Simulation summary

Q: What does DFT-r2SCAN give for melt-quenched amorphous Co-Fe-Zr-Ta (15 at.% Fe, 8 at.% Zr and 6 at.% Ta, balance Co) (remark: a learned potential made the glass)?
A: The mass density is 9.185 g/cc, the average number of nearest neighbors per atom is 12.6, the mean bond length is 2.607 Å and the energy of formation is 0.0194 eV/atom.

Task: estimate the r2SCAN+rVV10 result for glassy aluminum silicon potassium oxide (Si/(Al+Si+K) = 0.26, K/(Al+Si+K) = 0.16) (remark: a learned potential made the glass).
Answer: mass density 2.520 g/cc, E-modulus 69.1 GPa, average cation coordination 4.69, mean bond length 2.042 Å and energy of formation -3.03 eV/atom

Task: estimate the r2SCAN+rVV10 result for glassy ITZO (In:Zn:Sn = 62:27:11) (remark: a learned potential made the glass).
Answer: mass density 6.605 g/cc, E-modulus 104 GPa, average cation coordination 5.29, mean bond length 2.114 Å and energy of formation -1.72 eV/atom

Task: estimate the DFT-r2SCAN result for glassy Ge-Te-S (35 at.% Te and 25 at.% S, balance Ge) (remark: a learned potential made the glass).
Answer: ε_s 20.3

Task: estimate the DFT-r2SCAN result for amorphous Sn69In19W12 oxide (remark: a learned potential made the glass).
Answer: ε_s 14.5

Q: What does DFT-r2SCAN give for glassy SiAlON (27 at.% Si, 10.5 at.% Al, 48.1 at.% O and 14.4 at.% N) (remark: a learned potential made the glass)?
A: The ε_s is 6.00.

Task: estimate the r2SCAN+rVV10 result for glassy indium tin tungsten oxide (Sn/(In+Sn+W) = 0.36, W/(In+Sn+W) = 0.06) (remark: a learned potential made the glass).
Answer: mass density 6.807 g/cc, E-modulus 107 GPa, average cation coordination 5.76, mean bond length 2.111 Å and energy of formation -1.81 eV/atom

Task: estimate the r2SCAN with HSE06's shift result for amorphous Si74Y15Ca11 oxynitride with 48% N (remark: a learned potential made the glass).
Answer: calculated Tauc gap 4.78 eV and refractive index n at λ = 633 nm 1.851

Q: What does DFT-HSE06 give for amorphous As47Ge11.5Se41.5 (remark: a learned potential made the glass)?
A: The calculated energy gap excluding band tails is 2.08 eV.

Q: What does r2SCAN with HSE06's shift give for glassy yttrium scandium tantalum oxide (Sc/(Y+Sc+Ta) = 0.39, Ta/(Y+Sc+Ta) = 0.09) (remark: a learned potential made the glass)?
A: The calculated Tauc gap is 5.14 eV and the refractive index n at λ = 633 nm is 2.051.

Task: estimate the r2SCAN+rVV10 result for amorphous As7Sn7Se86 (remark: a learned potential made the glass).
Answer: mass density 4.402 g/cc, E-modulus 13.3 GPa, average number of nearest neighbors per atom 2.23, mean bond length 2.431 Å and energy of formation -0.00553 eV/atom

Q: What does r2SCAN with HSE06's shift give for glassy tin gallium oxide (Ga/(Sn+Ga) = 0.49) (remark: a learned potential made the glass)?
A: The calculated Tauc gap is 2.44 eV and the refractive index n at λ = 633 nm is 2.013.

Q: What does DFT-r2SCAN give for glassy silicon tantalum oxide (Si0.79Ta0.21O2.105) (remark: a learned potential made the glass)?
A: The ΔE_f is -2.925 eV/atom.

Q: What does DFT-r2SCAN give for glassy titanium tantalum oxide (Ta/(Ti+Ta) = 0.36) (remark: a learned potential made the glass)?
A: The ε_s is 25.4.

Q: What does r2SCAN with HSE06's shift give for glassy silicon bismuth tellurium oxide (Te/(Si+Bi+Te) = 0.34, Bi/(Si+Bi+Te) = 0.16) (remark: a learned potential made the glass)?
A: The calculated Tauc gap is 4.01 eV and the refractive index n at λ = 633 nm is 1.887.

Task: estimate the r2SCAN with HSE06's shift result for glassy indium zinc hafnium oxide (Zn/(In+Zn+Hf) = 0.24, Hf/(In+Zn+Hf) = 0.07) (remark: a learned potential made the glass).
Answer: refractive index n at λ = 633 nm 2.132

Q: What does DFT-r2SCAN give for glassy tin gallium silicon zinc oxide (Ga/(Sn+Ga+Si+Zn) = 0.27, Si/(Sn+Ga+Si+Zn) = 0.12, Zn/(Sn+Ga+Si+Zn) = 0.1) (remark: a learned potential made the glass)?
A: The ε_s is 12.1.

Task: estimate the r2SCAN with HSE06's shift result for glassy AlSiLaON (27.1 at.% Al, 8 at.% Si, 4.8 at.% La, 52.9 at.% O and 7.2 at.% N) (remark: a learned potential made the glass).
Answer: refractive index n at λ = 633 nm 1.753

Q: What does DFT-r2SCAN give for amorphous Hf53Ba35Al12 oxide (remark: a learned potential made the glass)?
A: The ε_s is 14.1.

Task: estimate the r2SCAN+rVV10 result for glassy Se-Te-In (27 at.% Te and 19 at.% In, balance Se) (remark: a learned potential made the glass).
Answer: mass density 5.388 g/cc, E-modulus 24.5 GPa, average number of nearest neighbors per atom 2.88, mean bond length 2.667 Å and energy of formation -0.215 eV/atom

Q: What does r2SCAN with HSE06's shift give for glassy SiBON (36.5 at.% Si, 5.9 at.% B, 8.6 at.% O and 48.9 at.% N) (remark: a learned potential made the glass)?
A: The calculated Tauc gap is 4.37 eV and the refractive index n at λ = 633 nm is 1.965.

Q: What does DFT-r2SCAN give for glassy SiMgYAlON (24.1 at.% Si, 6.6 at.% Mg, 4.3 at.% Y, 3.9 at.% Al, 48.8 at.% O and 12.2 at.% N) (remark: a learned potential made the glass)?
A: The ε_s is 7.65.

Task: estimate the r2SCAN with HSE06's shift result for amorphous Hf59Al41 oxynitride with 9% N (remark: a learned potential made the glass).
Answer: calculated Tauc gap 4.79 eV and refractive index n at λ = 633 nm 2.009

Q: What does r2SCAN+rVV10 give for glassy Ti-Te-O (cation ratio Ti:Te = 39:61) (remark: a learned potential made the glass)?
A: The mass density is 4.859 g/cc, the E-modulus is 56.5 GPa, the average cation coordination is 4.53, the mean bond length is 1.935 Å and the energy of formation is -1.94 eV/atom.